First-principles data

With r2SCAN+rVV10 shifted to the HSE06 gap, we obtain for C28H22N4O2 (space group P-1, No. 2) a refractive index at 589 nm in a direction 41° from the b axis of 1.70, a refractive index (589 nm, 34° from c) of 1.98 and a principal refractive index at 589 nm (50° from a) of 2.20.